Simulation summary

reaction Co(iPr-dad)2* → Co(CH3CH(CH3)NCHCNCH(CH3)CH3)(iPr-dad)* + H* on Co/Si-terminated CoSi(100) precovered with 5.1 Cl per nm², 1.56 nm² cell, iPr-dad: 1,4-diisopropyl-1,4-diazabutadiene | RPBE//rev-vdW-DF2 (remark: the barrier may be far too high, as the path may not begin at the reactant's lowest pose; it binds differently on the clean surface) | change in transition-state energy from the clean surface, with both energies relative to the gas 1.08 eV
rutile tin(IV) oxide (P4$_2$/mnm), interstitial Ni, defect charge +2, spin magnetic moment 2 μ$_B$ | DFT-PBEsol | on-site force constant of Ni along the softest direction 6.9 eV/Å² | middle eigenvalue of the on-site force-constant matrix of Ni 12.4 eV/Å² | Ni self-force constant along the stiffest principal axis 30.5 eV/Å²
a Ge vacancy near the interface of SiO2 on Si0.75Ge0.25(001) strained to Si, 6.1 Å into the Si0.75Ge0.25 from interface 2, at a site bonded to 1 Ge + 3 Si | DFT-r2SCAN (remark: one site in one model; one charge is only metastable; a nearby site is lower; a lower state of another sort isn't counted; not converged with the cell's size; the same calculation in HSE06 missed its lab check) | -1/-2 trap level above the Si$_{0.75}$Ge$_{0.25}$ valence band edge 0.60 eV
cyclopentadiene dehydrogenation (CpH* → (Cp)* + H*) on Cu(111) | optB88-vdW//rev-vdW-DF2 (remark: the same calculation in rev-vdW-DF2 missed its lab check) | activation energy (E$_a$) relative to the adsorbed reactant state 0.71 eV | transition-state energy referenced to the vapour-phase reactant 0.12 eV
hexagonal lanthanum sesquioxide (P$\bar{3}$m1), defect pair of Hf substituting for La and N substituting for O, charge-state-specific ground-state geometry | DFT-r2SCAN (remark: not checked against measurements) | relaxation volume in charge state 0 -2.9 Å^3 | dE_f/dε for biaxial strain in the (001) plane, tension positive, q = 0 89 meV/% | strain derivative of the defect formation energy under uniaxial tension along [100], charge state 0 17 meV/%
wurtzite GaN (P63mc), In on Ga's site next to a vacancy of N, charge 0, spin 1/2, about Cs symmetry, nucleus: Ga with 3 N at 1.93 to 1.97 Å, 3.32 Å from the atom with the most spin, mean of 2 alike | r²SCAN on HSE06 geometries (remark: the isotropic part lacks core polarization; in a test radical the isotropic part was over 25% off the all-electron value) | isotropic hyperfine parameter a(⁶⁹Ga) 605 MHz | axial hyperfine coupling constant b of ⁶⁹Ga (with A∥ = a + 2b) 26.7 MHz
monoclinic HfO2 (P21/c), Si on Hf's site next to Si on Hf's site, net spin 0 μB at charge 0 and 1 μB at charge -1 | DD-r²SCAN (remark: one charge is never the lowest (negative U); one vibration describes it poorly; from an extrapolated curve; such values missed their lab check) | Huang–Rhys factor S for relaxation in charge state -1 from the geometry of charge state 0 87
OH-terminated α-cristobalite SiO$_2$(101) with 4.9 single Si-OH groups per nm², band of the symmetric C-H stretch of CH3 bonded to Si (3 modes per cell) at the reacting site before the step O-SiMe3* + Sn(NMe2)4 → O-Sn(NMe2)3* + SiMe3(NMe2) (earlier: SiMe3(NMe2) binds at O-H and loses NMe2 as HNMe2), A$_{cell}$ = 1.6 nm² | rev-vdW-DF2 (remark: such values missed their lab check in r2SCAN+rVV10) | intensity-weighted centroid of the harmonic frequencies 2931 cm^-1
a shorted capacitor of polar (Pca21) ZrO2 (001) between Ti-ended TiN(111) electrodes, 8 cation planes thick, rock-salt TiN strained to fit the film, abrupt single-domain model, polarization counted from cubic fluorite, with 1/2 F added for each outermost cation at its top interface, at the bottom electrode | PBEsol with a finer k-mesh on r²SCAN+rVV10 geometries (remark: the same calculation in r2SCAN+rVV10 missed its lab check; a band edge is near the Fermi level in r2SCAN+rVV10, so carriers may spill into the film; electrons in the film probably pin an interface's barrier; includes any change in the interface's bonding) | electron barrier change ΔΦ$_n$ upon polarization switching (away from the electrode minus toward it) 0.47 eV
Mo atom replacing Si at the coincident-lattice interface between tetragonal MoSi$_2$(110) and the O-terminated (0001) face of α-quartz SiO$_2$, minimum-energy site, 1 antisite/1.59 nm², supercell matching 9:7 surface cells, rotation θ = 19°, ε(SiO$_2$) = 4.4%, 4% | DFT-r2SCAN (remark: an idealized interface, with no sites tried inside the SiO2; the partner has distorted) | d$_{min}$(Mo-Si) at the antisite atom 2.39 Å | shortest Mo-Mo bond length at the antisite atom 2.61 Å | q$_{Bader}$(Mo antisite) 0.36 e | Hirshfeld spin moment of the Mo antisite atom 0.00 μ_B | volume of the Voronoi polyhedron around the Mo antisite atom 16.6 Å^3
the reaction N2H4* → 2 NH2* on Ru(0001) precovered with 2.0 CH2CHCHCH2 per nm², 1.02 nm² cell | harmonic transition-state theory on optB88-vdW//rev-vdW-DF2 (remark: the same calculation in rev-vdW-DF2 missed its lab check on clean surfaces' barriers) | base-10 logarithm of the forward reaction rate constant in s⁻¹ at 200 °C 10.3 | base-10 logarithm of the forward reaction rate constant in s⁻¹ at 300 °C 10.8 | base-10 logarithm of the forward reaction rate constant in s⁻¹ at 400 °C 11.1 | log10 of the reverse rate constant in s⁻¹ at 300 °C, per site at unit coverages -6.8
anosovite-type tritantalum pentanitride, Pb substituting for Ta, 8f position, CN = 6 (N), average neighbour distance 2.09 Å | DD-RSH-CAM (remark: this method missed its lab check) | most positive stable charge state 3 e
4H-SiC(000$\bar{1}$):H (one H on every first-layer C), O atom (in HO2; bonded to O, and to C of the surface) of reacted O2 (turned into HO2 (with H from the slab, on C)), surface concentration Γ = 1.02 nm⁻² | r²SCAN ΔSCF on r²SCAN+rVV10 geometries (remark: not checked against measurements; other products may be lower) | initial-state component of the O 1s binding energy shift with respect to O coordinated by 2 H atoms in gaseous H$_2$O 1.00 eV
ordered Mg$_{0.25}$Zn$_{0.75}$Se (P$\bar{4}$3m), Sn substituting for Se, ordered phase of the alloy | DD-RSH-CAM (remark: this charge state isn't settled) | shortest Sn–Zn separation, defect charge +1 2.59 Å | Δr(Sn) from the lattice site, q = +1 0.65 Å | shortest Sn–Zn separation, defect charge 0 2.57 Å | Δr(Sn) from the lattice site, q = 0 0.56 Å | shortest Sn–Zn separation, defect charge -1 2.54 Å | Δr(Sn) from the lattice site, q = -1 0.14 Å
layered hexagonal AlN co-doped with 8.33 cat% Mg and 8.33 cat% Ti, held flat, lattice-matched in plane to wurtzite (0001), biaxially strained by +2%, one SQS supercell (Al$_{40}$Mg$_4$Ti$_4$N$_{48}$) | DFT (LDA) (remark: not checked against measurements) | lattice parameter a 3.193 Å | lattice parameter c 4.265 Å
amorphous In-Zn mixed oxide with a molar In-to-Zn ratio of 5:1, O atom (neighbours In at 2.07 Å (which has 5 O), In at 2.13 Å (5 O), In at 2.13 Å (5 O), In at 2.22 Å (5 O)), non-defective cell, melt-quench realization 7, spectrum broadened by 1 eV, photon energies calibrated using the experimental ZnO peak | r²SCAN with half a core hole (remark: not checked against measurements; a learned potential made the glass) | peak absorption cross section at the oxygen K edge (1st peak out of 3) 1.11 Mb | O K-edge XAS intensity at the top of peak 2 of 3 (as a cross section) 0.75 Mb | O K-edge NEXAFS cross section at the 3rd of 3 maxima 0.96 Mb